## tetragonal perovskite RbTaO3 [P4mm]
DFT-PBE results
average electron effective mass: 0.43 m₀

## AsAl$_{2}$BN$_{4}$ [Pm], +1.5% biaxial strain in the (001) plane
DFT-PBE results
average electron effective mass: 0.95 m₀

## high quartz (silicon(IV) oxide), -3% uniaxial strain along [1-100]
DFT-PBE results
average electron effective mass: 0.65 m₀
measured: SiO2 (amorphous): electron mass 0.5 m_e (film, tunnelling effective mass, thermally grown thin oxide, Fowler-Nordheim tunnelling)

## CdZnPt2F12 [P-1], -1.5% biaxial strain in the (001) plane
PBE+rVV10L results
remark: doubtful
average electron effective mass: 2.29 m₀

## cubic zirconium(IV) oxide
DFT-PBEsol results
average electron effective mass: 0.76 m₀

## zirconium orthogermanate [P$\bar{4}$m2]
DFT-PBEsol results
average electron effective mass: 0.26 m₀

## Al2PAs [R3m], -2% biaxial strain in the (0001) plane
DFT (LDA) results
average electron effective mass: 0.32 m₀

## Ga$_{2}$GeSiO$_{7}$ [Cm], on the lattice of In2GeSiO7
DFT-r2SCAN results
average electron effective mass: 0.27 m₀

## HfSnSiGeO$_{8}$ [I$\bar{4}$m2]
DFT-PBE results
average electron effective mass: 0.39 m₀

## ordered KSn$_{0.5}$Ge$_{0.5}$Cl$_{3}$ [Pm]
DFT-PBEsol results
average electron effective mass: 1.29 m₀

## ordered Pb$_{3}$WO$_{5}$Br$_{1.5}$Cl$_{0.5}$ [Amm2], +2% uniaxial strain along [001]
DFT-PBE results
remark: doubtful
average electron effective mass: 1.64 m₀

## α-quartz-type GaAsO4 [P3121], -0.8% uniaxial strain along [11-20]
DFT-PBEsol results
average electron effective mass: 0.42 m₀

## Zn$_{3}$Al$_{2}$O$_{6}$ [R3m]
DFT-PBEsol results
average electron effective mass: 0.28 m₀

## ordered GeS$_{0.5}$Te$_{0.5}$ [Pm], +1.6% biaxial strain in the (100) plane, other dimensions held
SCAN results
average electron effective mass: 0.27 m₀

## defect chalcopyrite CdAl2Te4 [I-4]
DFT (LDA) results
average electron effective mass: 0.30 m₀

## HgMg$_{2}$O$_{3}$ [Cm]
DFT-PBE results
average electron effective mass: 0.28 m₀

## layered perovskite distrontium titanate
DFT-PBE results
remark: doubtful
average electron effective mass: 0.63 m₀

## Ag$_{3}$Cu$_{5}$O$_{4}$ [C2]
DFT-r2SCAN results
average electron effective mass: 1.38 m₀

## HfO2 [C2/m], +0.8% biaxial strain in the (100) plane
GLLB-SC results
average electron effective mass: 2.28 m₀

## SnZrTiS$_{6}$, two-dimensional (2D) nanosheet
DFT-PBEsol results
average electron effective mass: 0.50 m₀

## SnZnO$_{2}$ [P4mm]
DFT (LDA) results
average electron effective mass: 0.47 m₀

## GeBi$_{2}$Sb$_{2}$S$_{7}$ [P$\bar{3}$m1]
GLLB-SC results
average electron effective mass: 0.27 m₀

## cadmium metastannate [C2/m], +2.4% uniaxial strain along [010]
DFT-PBE results
average electron effective mass: 0.19 m₀

## MgSn2GeO4 [Cm]
DFT (LDA) results
average electron effective mass: 0.42 m₀

## Sr$_{3}$ZnHF$_{7}$ [Amm2]
DFT-PBEsol results
remark: doubtful
average electron effective mass: 1.29 m₀

## Bi₂SSeTe [No. 160]
optB88-vdW results
average electron effective mass: 0.12 m₀

## HfSi$_{5}$C$_{6}$ [P3m1]
DFT-PBEsol results
average electron effective mass: 0.94 m₀

## ordered InP$_{0.75}$As$_{0.25}$ [Amm2]
DFT-PBEsol results
remark: doubtful: the gap is so narrow that the bands may be inverted
average electron effective mass: 0.02 m₀

## ordered MoS$_{0.25}$Se$_{1.5}$Te$_{0.25}$ [Pm]
GLLB-SC results
remark: doubtful
average electron effective mass: 0.56 m₀

## vacancy-ordered double perovskite rubidium hexabromostannate(IV)
RPBE results
average electron effective mass: 0.57 m₀

## InAlO$_{3}$ [I4/mcm]
mBJ results
average electron effective mass: 0.31 m₀

## Ca$_{4}$NSbBr$_{2}$ [I$\bar{4}$m2]
DFT-PBEsol results
average electron effective mass: 0.42 m₀